DFT-HSE06 run on calcium vanadium fluoride CaVF₄ (space group C2/c) finished: theoretical least direct gap = 3.60 eV
DFT-HSE06 run on BaZn₃C₄O₁₂ (space group R32) finished: theoretical least direct gap = 6.06 eV, theoretical band gap with spin-orbit coupling = 5.90 eV